Calculated properties

vdW-DF-cx run on Ba6N2AsP (space group Fm-3m) (remark: doubtful: the cell and its end members may not have kept one structure) finished: energy of mixing from Ba3NAs and Ba3NP in the Pm-3m structure = 0.593 meV/atom
SevenNet-0 (machine-learned potential) run on InGa2AlO6 (space group R3), neutral interstitial lithium, vs. pure elements, 40 atoms/cell finished: defect formation energy = -0.60 eV
GGA-PBEsol run on SnGeSi2O8 (space group Pm) finished: mean electron mass = 0.33 electron masses
GGA-PBEsol run on CuNbO3 (space group R-3c), (11-20) surface, 5.1 Å thin film finished: ionization potential = 5.79 eV
GGA-PBEsol run on wurtzite magnesium oxide (space group P63mc), neutral interstitial oxygen, Mg-rich limit, 36-atom supercell finished: defect formation energy = 6.71 eV
GGA-PBEsol run on YScN2 (space group C2/m) (remark: doubtful: it includes the strain energy of another functional's geometry) finished: energy of formation = -1.98 eV per atom
rev-vdW-DF2 run on Si3CGe2 (space group I-4m2), (100) surface, 3.6 Å thin film finished: ionization potential = 4.50 eV
PET-OMat-S (machine-learned potential) run on Ir2PdNi3Si3 (space group Amm2) finished: bulk modulus = 212 GPa
GW (G0W0 from PBEsol) run on cubic perovskite strontium titanate finished: computed band gap = 3.34 eV [lab value: band gap = 3.3 eV (perovskite)]
PBE+D3(BJ) run on AlAs (aluminum arsenide), (110) slab, ~14 Å thick, outermost As replaced by Sb finished: ionization potential = 4.73 eV
GGA-PBE run on MgO2 (space group R-3m) (remark: doubtful: it includes the strain energy of another functional's geometry) finished: energy of formation = -1.66 eV per atom [lab value: MgO2 (Pa-3): formation enthalpy = -622 kJ/mol (298 K)]
rSCAN run on CoNi3Si8 (space group Pm-3m), Zn substituting for Ni, 1 in 6 finished: density of states within about 0.4 eV of the Fermi level = 0.246 states/eV per atom